Simulation summary

formula  system  method  remark  atom-to-atom spread (1σ) of the initial-state Zn 1s shift [eV]  most negative Zn 1s core-level binding-energy shift from the average (initial-state approximation) [eV]  highest initial-state Zn 1s core-level shift (CLS) with respect to the atoms' mean binding energy [eV]
InGaZnO₄ (amorphous, low density, 4.75 g/cm³)  24 Zn atoms, defect-free quenched configuration #7  r2SCAN  not checked against measurements; a learned potential made the glass  0.35  -0.64  0.81
amorphous oxide with a metal composition of In:Ga:Zn = 4:1:1  12 Zn atoms, defect-free quenched configuration #1  r2SCAN  not checked against measurements; a learned potential made the glass  0.27  -0.33  0.42
amorphous In-Zn mixed oxide with a molar In-to-Zn ratio of 1:2  48 Zn atoms, defect-free quenched configuration #2  r2SCAN  not checked against measurements; a learned potential made the glass  0.33  -0.74  0.77
amorphous oxide with a metal composition of In:Ga:Zn = 5:1:3  24 Zn atoms, defect-free quenched configuration #1  r2SCAN  not checked against measurements; a learned potential made the glass  0.31  -0.42  0.96